Formula & Case & Functional & Remark & E(parent bulk) − E(monoclinic P21/c bulk) [meV per cation] \\
\hline
substrate-free HfO2 film 3 cation layers thick, cut parallel to the (101) plane of the non-polar Pbcn crystal & indexed on a 4.9 × 5.7 × 5.2 Å cell, bare & LDA on r2SCAN+rVV10 geometries & not checked against measurements & 184.9 \\
freestanding ZrO2 membrane with (112) faces and 6 cation layers, derived from the tetragonal P42/nmc polymorph & indexed on a 3.6 × 3.6 × 5.2 Å cell, bare, held to its symmetry & r2SCAN on r2SCAN+rVV10 geometries & not checked against measurements & 79.8 \\
freestanding Hf0.5Zr0.5O2 membrane with (110) faces and 3 cation layers, derived from the tetragonal P42/nmc polymorph & indexed on a 3.6 × 3.6 × 5.2 Å cell, Hf and Zr in alternate planes, bare & r2SCAN on r2SCAN+rVV10 geometries & not checked against measurements & 114.1 \\